hybrid DFT (HSE06) predicts that Rh2CoAl3 [P4/mmm] has a mean density of states in a window of roughly ±0.4 eV centred on E_F of 0.195 states/eV per atom, a spin polarisation of the electronic states near the Fermi level of 37.09 % and a largest atomic spin magnetic moment of 1.215 μB.
DFT (r2SCAN) gives the (100) face of Ti2Pt2Pd [P4/mbm] (3.6-Å-thick slab) an average nearest-neighbor distance of 2.633 Å, a film thickness measured between the outermost atomic centers of 3.210 Å and a separation of the closest pair of atoms of 2.625 Å.
PET-OMAD-S (machine-learned potential) gives a substitutional strontium impurity at the barium site (14-fold site) in Ba5Ga5Sn [P-6m2] (1 of 15 replaced) a substitution energy of 0.03 eV.
DFT (LDA) gives Sr2ScBiO6 [R-3] (remark: doubtful: it includes the strain energy of another functional's geometry) a ΔH_f of -2.77 eV/atom.
DFT-PBEsol gives Ir2Pt [Cmcm] a mean density of states in a window of roughly ±0.2 eV centred on E_F of 1.155 states/eV per atom.
hybrid DFT (HSE06) predicts that the (001) surface of Fe2Al [I41/amd] (22.3 Å film) has a mean density of states in a window of roughly ±0.2 eV centred on E_F of 0.300 states/eV per atom, a spin polarisation of the electronic states near the Fermi level of -26.11 % and a largest atomic spin magnetic moment of 2.964 μB.
DFT-PBEsol gives the (110) surface of PdAu8 [I4/mmm] (6.1 Å film) a surface energy of 1.23 J m⁻².
rVV10 gives a two-dimensional crystal of MoTlOI4 [C2] (3-layer slab) (remark: not the ground state) a magnetic moment per atom of 0.14 Bohr magnetons per atom.
DFT (r2SCAN) gives a substitutional boron impurity at the beryllium site in BeZn3Te4 [P3m1] (1 of 4 replaced) a lattice parameter along the a axis of 4.237 Å, a lattice constant c of 13.89 Å, a mean dopant-site bond length (CN = 4) of 2.479 Å and a per-atom volume change ΔV/V_0 of -0.562 %.
hybrid DFT (HSE06) predicts that Ca2CdSi [Fm-3m] has a computed VBM–CBM gap of 0.00 eV.
DFT-PBEsol predicts that Mg4Au3Ga [P4/mmm] has a compression modulus of 79 GPa.
r²SCAN+rVV10 predicts that a two-dimensional crystal of InNbO3 [R-3] (thickness 1 layer) has an average nearest-neighbor distance of 2.011 Å, a z_max − z_min of the atomic positions of 5.044 Å and a lattice parameter along the a axis of 5.272 Å.
HSE06@PBE gives a neutral vacant sulfur site (site 6 of 7) in WMo3S7Se [Cm] (24-site supercell) a computed largest E_g near the Fermi energy of 0.821 eV and a computed energy gap between occupied and unoccupied states of 0.821 eV.
hybrid DFT (HSE06) gives the (010) surface of MgSiPAs [Cc] (12.4 Å film) a computed VBM–CBM gap of 1.65 eV.
DFT-PBEsol predicts that a neutral Te vacancy in HfSbTe [C2/m] (30-atom cell) has a mean density of states in a window of roughly ±0.4 eV centred on E_F of 0.287 states/eV per atom.
PBEsol+D3 predicts that a neutral vacant lead site in LiNbO3-type ZnPbO3 (40-site supercell) has a net spin magnetic moment per cell of 3.999 μB and a largest atomic spin magnetic moment of 0.649 μB.
DFT (r2SCAN) predicts that Y2In3 [Fdd2] has a lattice parameter along the a axis of 10.81 Å, a lattice parameter b of 15.55 Å and a lattice constant c of 6.226 Å.
DFT (r2SCAN) predicts that Ti3VGeSi7 [P2] has a lattice parameter along the a axis of 4.756 Å, a lattice parameter b of 8.207 Å and a lattice constant c of 4.863 Å.
DFT-PBEsol gives a substitutional antimony impurity at the bismuth site in Bi2Pd [Fm-3m] (1 of 16 replaced) a substitution energy of -0.02 eV.
MS-PBEl gives neutral antisite tin on the tellurium sublattice (next to 3 Sn) in SnMoTe4 [P-6m2] (24-site supercell) (remark: doubtful) a mean density of states in a window of roughly ±0.4 eV centred on E_F of 0.306 states/eV per atom.
hybrid DFT (HSE06) predicts that Ta3MoAsP3 [Amm2] has a mean density of states in a window of roughly ±0.4 eV centred on E_F of 0.273 states/eV per atom, a Voigt–Reuss–Hill shear modulus of 136.2 GPa, a Young's modulus (Voigt–Reuss–Hill average) of 337.7 GPa and a ν_H of 0.240.
OFR2 gives Au4Si [C222_1] a mean density of states in a window of roughly ±0.4 eV centred on E_F of 0.152 states/eV per atom.
vdW-DF3-opt2 gives a substitutional chlorine impurity at the sulfur site (site 2 of 2) in Y8C3NS4 [R-3m] (1 of 8 replaced) (remark: doubtful: it includes the strain energy of another functional's geometry) a substitution energy of 0.57 eV.
hybrid DFT (HSE06) gives a neutral In-on-P antisite (site 5 of 6) in In2Ga2P3As [P3m1] (48-atom cell) (remark: doubtful: the moment doesn't fit the electron count, so bands are partly filled on this k-mesh) a computed energy gap between occupied and unoccupied states of 0.000 eV, a net spin magnetic moment per cell of 1 μB and a largest atomic spin magnetic moment of 0.169 μB.